According to transition-state theory on optB88-vdW//r2SCAN+rVV10, the reaction [C4H12NSi]* + Ru(PhEt)(Et-chd) → [C4H12NSi]Ru(PhEt)* + Et-chd (Ru(PhEt)(Et-chd) = (1-ethyl-1,4-cyclohexadiene)(ethylbenzene)ruthenium) at a full inhibitor layer of bis(dimethylamino)dimethylsilane (bound by SiMe2(NMe2)2 + H* → SiC4H12N* + C2H7N; 0.7 per nm²) on model SiOCH: methylated a-SiO2, 2.8 Si-CH3 nm⁻², 1.4 OH nm⁻² (10 Pa gas pressure, 1.45 nm² cell) (remark: not checked against measurements; from a constrained structure, not a true saddle; one patch of a glass that a learned potential made; the slab may have a lower form; with estimated vibrations) has a log10 of the rate constant from the adsorbed state in s⁻¹ at 250 °C of -14.5.